Simulation summary

crystal & symmetry & case & method & mean P–W distance (defect P to 3 W neighbours) [Å] \\
\hline
2H-tungsten diselenide & P6₃/mmc & complex formed by phosphorus incorporated on the selenium sublattice and the selenium vacancy, 2H structure, cell fixed at measured values, net charge 0, local symmetry C_3v & GGA-PBEsol & 2.366 \\